| Formula | Case | Functional | Remark | Quadrupole coupling C_Q of ¹⁷O [MHz] |
|---|---|---|---|---|
| amorphous InGaZnO4 of low density (5.53 g/cm³) | O atom (bonded to 1 In, 1 Ga and 2 Zn; to 2 In, 1 Ga and 1 Zn without the defect; 3.43 Å from the defect) at an O vacancy (charge +2; the missing O was bonded to 1 In, 1 Ga and 1 Zn; nearest metals Ga at 2.0 Å, Zn at 2.1 Å, In at 2.3 Å, Ga at 2.6 Å and Ga at 3.3 Å) | HSE06 on r2SCAN geometries | such values missed their lab check; a learned potential made the glass; includes a lasting rearrangement of the glass; the sign means little, as η is near 1 | 2.74 |